Computed values

| Crystal | Space group | Functional | Result |
|---|---|---|---|
| Ba4Pd3Zn | Pmm2, no. 25 | r2SCAN | unscreened plasma energy of free electrons 2.61 eV; least unscreened plasma energy over polarisations 2.05 eV; lowest plasmon 6.07 eV; plasmonic quality −ε1/ε2 at 633 nm 0.03; sunlight absorbed by an opaque piece 51 %; daylight through a 10 nm film 38 % |
| Sr5MgAg2 | I4/mcm | r2SCAN | unscreened plasma energy of free electrons 2.72 eV; least unscreened plasma energy over polarisations 2.34 eV; lowest plasmon 4.51 eV; width of clear window above plasmon 0.00 eV; plasmonic quality −ε1/ε2 at 633 nm 1.5; sunlight absorbed by an opaque piece 29 % |
| Hf2NNbZr | P4/mmm, no. 123 | r2SCAN | unscreened plasma energy of free electrons 4.62 eV; least unscreened plasma energy over polarisations 4.48 eV; lowest plasmon 18.68 eV; plasmonic quality −ε1/ε2 at 633 nm 0.12; sunlight absorbed by an opaque piece 42 %; daylight through a 10 nm film 25 % |
| K4PdO4 | I4/m | r2SCAN | unscreened plasma energy of free electrons 1.03 eV; least unscreened plasma energy over polarisations 0.24 eV; lowest plasmon 0.98 eV; interband onset 5.35 eV; width of clear window above plasmon 4.37 eV; sunlight absorbed by an opaque piece 79 % |